{"compound": "TaNbSbO7F", "space_group": "Amm2", "method": "LDA", "calculated band-gap energy [eV]": 1.47}
{"compound": "Fr2TaCl6(1 1 1) surface", "space_group": "Fm-3m", "system": "d_slab = 6.0 Å", "method": "r²SCAN", "calculated band-gap energy [eV]": 0.00}
{"compound": "Rh2Cu2Zn3", "space_group": "R-3m", "system": "(0001) surface, 12.0 Å film", "method": "MS-PBEl", "calculated band-gap energy [eV]": 0.00}
{"compound": "VRuAg2(1 0 1) surface", "space_group": "P4/nmm", "system": "d_slab = 8.6 Å", "method": "HSE06", "calculated band-gap energy [eV]": 0.00}
{"compound": "ScGa2AlO6(0 0 1) surface", "space_group": "C2/c", "system": "d_slab = 10.3 Å", "method": "HISS", "calculated band-gap energy [eV]": 5.18}
{"compound": "CdGeO3(0 0 1) surface", "space_group": "C2/c", "system": "d_slab = 5.3 Å", "method": "HSE06", "calculated band-gap energy [eV]": 2.95}
{"compound": "Pt3Ga", "system": "(101) film, about 9 Å thick, with Pd for the outermost Pt", "method": "HSE06", "calculated band-gap energy [eV]": 0.00}
{"compound": "CaScPt2Ga2(11-20) surface", "space_group": "P-3m1", "system": "d_slab = 6.6 Å", "method": "HSE12s", "calculated band-gap energy [eV]": 0.00}
{"compound": "RbAu3Si", "space_group": "R3m", "method": "HSEsol", "calculated band-gap energy [eV]": 0.23}
{"compound": "SrAsP2", "space_group": "Cm", "method": "LDA", "calculated band-gap energy [eV]": 0.00}
{"compound": "Ti4AlSiN2(11-20) surface", "space_group": "P-6m2", "system": "d_slab = 5.9 Å", "method": "LDA", "calculated band-gap energy [eV]": 0.00}
{"compound": "Pb2SnSTe2(11-20) surface", "space_group": "P-3m1", "system": "d_slab = 8.8 Å", "method": "PBEsol", "calculated band-gap energy [eV]": 0.68}